Simulation summary

monoclinic Cu₂HfTeSe₂ (C2/m) | r²SCAN | stiffness matrix element C44 19.5 GPa | stiffness matrix element C55 20.4 GPa | stiffness matrix element C66 22.4 GPa | stiffness matrix element C15 15.7 GPa | stiffness matrix element C25 6.2 GPa | stiffness matrix element C35 7.4 GPa
Sc2Cu3Al (P63/mmc) | r²SCAN | shear modulus 56.7 GPa | Young's modulus 145 GPa | lateral contraction ratio ν 0.28 | density ρ 5.52 g/cm³ | bulk modulus under hydrostatic loading 111 GPa | A^U 0.23